Computed values

CsRbTaVN4 in I-4, #82 was studied in DFT-r2SCAN, where its formation energy per atom equals -1.0 eV atom⁻¹.